Within r2SCAN meta-GGA, an O atom (bonded to 1 In, 1 Ga and 2 Zn; 3.29 Å from the defect) at an O vacancy with one H 3.7 Å away (charge -1; as H on metal; the missing O was bonded to 1 In, 1 Ga and 2 Zn; the metals nearest to the vacant site are Ga at 1.2 Å, Ga at 1.7 Å, Ga at 2.8 Å, Zn at 3.0 Å and In at 3.3 Å) in amorphous InGaZnO₄ generated with a cooling rate of 3 K/ps (remark: not checked against measurements; a learned potential made the glass; it may ionize in a larger cell; metals trap two of the electrons, and in HSE06 such forms are almost never as stable as charge +1; without the cell's charged background, about 0.2 eV higher per unit of positive charge; with the core hole its sign may differ) is found to have an initial-state O 1s binding-energy shift (relative to its element's mean in the defect-free film) of 0.10 eV and an initial-state O 1s binding-energy shift (relative to the same atom without the defect) of -0.21 eV. Within r2SCAN meta-GGA, W substituting for Al at the coincidence interface of RuAl(110) with Ta-terminated WC-type TaN(0001) (substituting on the most open Al site, one solute atom per 1.51 nm², matched at 6:10 surface cells, rotated by 24.7°, TaN strained by 1.6% and -0.5%) (remark: not checked against measurements; an idealized interface, with no sites tried inside the TaN) is found to have a segregation energy from a substitutional site in bulk RuAl (negative if bound) of 0.67 eV. Within RPBE//rev-vdW-DF2, the reaction Ru(cymene)(chd)* → Ru(cyclo[CH2CHCHCHCHCH])(cymene)* + H* on Ru(10-15) precovered with 0.6 cymene per nm² (1.69 nm² cell, chd: 1,3-cyclohexadiene, cymene: p-cymene) (remark: an adsorbate's ring lies on the surface, and has nearly left its metal; it may split as it lands; the barrier may be far too high, as the path may not begin at the reactant's lowest pose; the layer rearranges into a higher form than its reference, and a lower one may exist; the search may have missed a lower arrangement of the layer) is found to have an activation barrier from the adsorbed reactant of 0.75 eV. Within LAK on r2SCAN geometries, an O atom (bonded to 1 In and 2 Zn; to 1 In and 3 Zn without the defect; 1.60 Å from the defect) at interstitial H (charge -1; as a hydroxyl; nearest metals Zn at 2.4 Å, Zn at 2.5 Å, Zn at 2.7 Å, Zn at 2.8 Å and Zn at 2.8 Å) in amorphous indium zinc oxide with an atomic In:Zn ratio of 1:5 (remark: such values missed their lab check; a learned potential made the glass; it may ionize in a larger cell; metals trap two of the electrons, and in HSE06 such forms are almost never as stable as charge +1) is found to have a quadrupole coupling C_Q of ¹⁷O of -3.46 MHz. Auᵢ in tetragonal magnesium fluoride was studied in HSE06 hybrid DFT (remark: a further charge may be stable; a lower state may be missing; the carriers may be the host's own; a charge may not be stable; the guest may have taken a host atom's site; this method missed its lab check), where its highest stable charge equals 3 e. The reaction La-O + CH3OH → La-OCH3 + H-O of one molecule with one La-O bond in amorphous-phase LaAlO₃ (at one 2.64 Å bond picked as typical, with the attacked La bonded to 7 O, and the leaving O to 2 Al and 1 La at angles of 92° and 113° to the bond) was studied in transition-state theory on r2SCAN+rVV10 (remark: not checked against measurements; a learned potential made the glass; other bonds change too; may be several orders of magnitude too high; the search is unsure in glasses with a metal; rough, as the saddle's unstable mode wasn't resolved; the attacked bond doesn't fully break; no tunnelling or back reaction), where its log10 of the rate constant in s⁻¹ (once the molecule is beside the bond, 25 °C) equals 5.4 and its log10 of the rate per bond in s⁻¹ (in equilibrium with the gas at 1 bar, 25 °C) equals -35.4. Within r2SCAN ΔSCF on r2SCAN+rVV10 geometries, an F atom (bonded to Mo, and to Hf of the surface; accepting an H bond from O; F-Mo 2.01 Å, F-surface Hf 2.40 Å) of intact adsorbed MoF6 on hydroxylated (1̄11) facet of m-HfO₂ bearing 2.3 terminal and 2.3 bridging OH groups plus 2.3 adsorbed H₂O per nm² (coverage 0.76 per nm²) (remark: not checked against measurements; a bond of the surface opens) is found to have a core-level F 1s binding-energy shift (relative to F bonded to Mo in gaseous MoF6) of -3.08 eV, an initial-state part of the F 1s shift (relative to F bonded to Mo in gaseous MoF6) of -1.75 eV and a final-state (screening) part of the F 1s shift (relative to F bonded to Mo in gaseous MoF6) of -1.33 eV. an unsupported 6-cation-layer Hf₀.₅Zr₀.₅O₂ (110) slab cleaved from the tetragonal P42/nmc phase (indexed on a 3.6 × 3.6 × 5.2 Å cell, Hf and Zr in alternate planes, with 1 × (O replaced by 2 Cl) on each face per 26 Å² cell) was studied in r2SCAN+rVV10 (remark: not checked against measurements; the film left that phase as it relaxed, and what it became depends on the search), where its mean bond length of O bound to 3 cations (at the face with the higher vacuum level) equals 2.10 Å, its mean Bader charge of O bound to 3 cations (at the face with the higher vacuum level) equals -1.31 e, its mean bond length of O bound to 4 cations (at the face with the higher vacuum level) equals 2.24 Å and its mean Bader charge of O bound to 4 cations (at the face with the higher vacuum level) equals -1.38 e. Ce_Sr in cubic perovskite strontium titanium oxide (in the growth that favours it most, with chemical potentials relative to the elements of -2.09 eV for Ce and -1.53 eV for Sr) was studied in r2SCAN with HSE06 band edges (remark: not checked against measurements), where its formation energy with Fermi level at valence band top (charge +2) equals -5.44 eV, its formation energy with Fermi level at valence band top (charge +1) equals -3.51 eV and its formation energy with Fermi level in mid gap equals -2.11 eV. gadolinium-doped HfO₂ in the polar Pca2_1 phase, Gd on 6.25% of cation sites with compensating V_O on 1.56% of O sites ((111) film at +3% biaxial strain, one quasi-random Hf30Gd2O63 cell, uniform polarization reversal with oxygen crossing the cation planes, through Pbcm) was studied in DFT (PBEsol) (remark: the same calculation in r2SCAN+rVV10 missed its lab check; real films switch at far lower fields), where its intrinsic coercive field from the path's steepest slope (forward) equals 20.5 MV/cm and its intrinsic coercive field from the path's steepest slope (backward) equals 19.1 MV/cm. the breaking of the Si-O bond in a cluster model of SiO₂, SiF₃-OSi(OH)₃, on reaction with HF in the aqueous phase (1 further explicit water, etchant at 1 mol/L, associative path) was studied in ωB97M-V/C-PCM//B3LYP-D4 (remark: this method missed its lab check; a structure keeps a stray imaginary mode), where its Gibbs energy of the second intermediate relative to the separated reactants (adduct, 25 °C) equals 30.3 kJ/mol. C_O in sapphire (aluminium oxide) (net spin 1 μB at charge +3 and 0 μB at charge +2) was studied in DD-r2SCAN (remark: it has rearranged away from the named sites; such values missed their lab check), where its emission width at 0 K (electron capture at charge +3) equals 0.88 eV and its emission width at 0 K (hole capture at charge +2) equals 0.88 eV.